When a sheet of MoReSe4 (+1% uniaxial strain along a shortest lattice vector) is calculated with PBEsol, the work function Φ is 4.3 eV.